Computed values

vdW-DF2 predicts that NiAg₃ [P6₃/mmc, hexagonal] has a formation energy of 0.2 eV/atom.
AM05 predicts that Sc₄Ir₃ [R-3m, rhombohedral] (remark: doubtful: it includes the strain energy of another functional's geometry) has a formation energy of -0.8 eV/atom.
SOGGA11 predicts that MnPt₂Zn [R-3m, rhombohedral] (remark: doubtful: it includes the strain energy of another functional's geometry) has a formation energy of -0.4 eV/atom.
WC gives NiPtCuAl₃ [Pmm2, orthorhombic] (remark: doubtful: it includes the strain energy of another functional's geometry) a formation energy of -0.3 eV/atom.
HSE predicts that Pt₂MoTeSe₅ [Cm, monoclinic] (remark: doubtful: it includes the strain energy of another functional's geometry) has a formation energy of -0.3 eV/atom.
rMS-RPBEl gives Mn₂NbVO₈ [P2/m, monoclinic] (remark: doubtful: it includes the strain energy of another functional's geometry) a formation energy of -2.0 eV/atom.
HSE gives PbRuO₃ [P2₁/m, monoclinic] a formation energy of -0.9 eV/atom.
MACE-MPA-0 (machine-learned potential) predicts that ZnGaAlO₄ [I-4, tetragonal] has a formation energy of -2.2 eV/atom.
HSE predicts that magnesium metaborate [I4/m, tetragonal] has a formation energy of -2.5 eV/atom.
DFT-LDA gives C₆F₈O₄ [P-1, triclinic] (remark: doubtful: it includes the strain energy of another functional's geometry) a formation energy of -1.5 eV/atom.
r²SCAN predicts that SrFeSn₂Ge [I4mm, tetragonal] has a formation energy of -0.2 eV/atom.
GGA-PBEsol predicts that Mg₂CdSe₃ [C2/m, monoclinic] has a formation energy of -1.0 eV/atom.
HSE gives Cs₂LiRhF₆ [Fm-3m, cubic] a formation energy of -2.5 eV/atom.
PET-OMAD-S (machine-learned potential) predicts that Ge₂SnC₂ [C2/m, monoclinic] (remark: doubtful: it relaxed to a cell whose proportions differ from the given one's by over 8%) has a formation energy of 0.6 eV/atom.
GGA-PBEsol gives L21 TiRu₂Al a formation energy of -0.7 eV/atom.
SCAN predicts that HfTa₂Se₄ [C2/m, monoclinic] (remark: doubtful: it includes the strain energy of another functional's geometry) has a formation energy of -0.9 eV/atom.